Calculated properties

| Compound | Space group | Theory | Result |
|---|---|---|---|
| Ni2Ti4As3 | Amm2, #38 | r2SCAN | 4p orbital population per As atom (occupied states) 3.9; normalized first moment of the occupied As 4p projected density of states about E_F -4.75 eV |
| SnPTe3 | Pc, #7 | r²SCAN+rVV10 | 5s orbital population per Sn atom (occupied states) 1.9; tin 5s band centre (filled states only, valence band top at zero) -5.79 eV; 5p orbital population per Sn atom (occupied states) 1.9; tin 5p band centre (filled states only, valence band top at zero) -3.27 eV; 3p orbital population per P atom (occupied states) 3.2; phosphorus 3p band centre (filled states only, valence band top at zero) -5.73 eV |